With r²SCAN, we obtain for a sheet of CdI2 (-1% biaxial strain in its plane) an E$_{vac}$ − E$_{VBM}$ of 6.6 eV.

With HSE03, we obtain for a sheet of Pt4S5Te2Se (remark: doubtful) an E$_{vac}$ − E$_{VBM}$ of 5.4 eV.

With r²SCAN, we obtain for a nanosheet of ordered In$_{0.5}$Ga$_{0.5}$Se (remark: doubtful) an E$_{vac}$ − E$_{VBM}$ of 6.1 eV.

With PBEsol, we obtain for a nanosheet of CrCl$_{3}$ (+2% equibiaxial in-plane strain) an E$_{vac}$ − E$_{VBM}$ of 6.5 eV.

Calculations on a nanosheet of SnS$_{2}$ (uniaxial strain of +2% parallel to the shortest primitive vector) with PBEsol0 yield an E$_{vac}$ − E$_{VBM}$ of 7.8 eV.

Calculations on a nanosheet of MoS$_{2}$ (+0.5% equibiaxial in-plane strain) with LAK yield an E$_{vac}$ − E$_{VBM}$ of 6.2 eV.

With r²SCAN, we obtain for a sheet of WSSe (-0.8% biaxial strain in its plane) (remark: doubtful) an E$_{vac}$ − E$_{VBM}$ of 6.0 eV.

With MS2, we obtain for a nanosheet of ordered MoSe$_{0.5}$Te$_{1.5}$ (remark: doubtful) an E$_{vac}$ − E$_{VBM}$ of 5.3 eV.